DFT results

1. elemental silicon-I, tellurium–tellurium complex (TeSi–TeSi), charge +1, spin 1/2, about C3v symmetry, nucleus: Si with 4 Si at 2.35 to 2.36 Å, 5.73 Å from the atom with the most spin, mean of 6 alike: HSE (remark: probably depends on the cell's size) net spin on the atom (in its Voronoi cell) 0.006 electrons, net s spin on the atom (in its PAW sphere) 0.002 electrons, net p spin on the atom (in its PAW sphere) 0.001 electrons
2. zinc-blende gallium(III) phosphide, gallium-on-phosphorus antisite defect (GaP), charge 0, spin 1, about C3v symmetry, nucleus: Ga with 4 Ga at 2.35 to 2.50 Å, part of the defect and with the most spin: DD-PBE0 on HSE06 geometries (remark: the ground state is unsure) net spin on the atom (in its Voronoi cell) 0.511 electrons
3. hafnium zirconate (HfZrO4) (Pc), tungsten–oxygen complex (W_Hf–O_i), polar orthorhombic phase, Hf and Zr in alternate (001) planes, charge -2, spin 1, about C1 symmetry, nucleus: Hf with 7 O at 2.05 to 2.24 Å, 3.5 Å from the atom with the most spin: PBEsol on HSE06 geometries net spin on the atom (in its Voronoi cell) 0.008 electrons
4. hafnium orthosilicate (HfSiO4) (I41/amd), substitutional vanadium on the hafnium site, charge -2, spin 3/2, about C2v symmetry, nucleus: Si with 4 O at 1.60 to 1.64 Å, 3.73 Å from the atom with the most spin, mean of 2 alike: r2SCAN on HSE06 geometries net spin on the atom (in its Voronoi cell) 0.006 electrons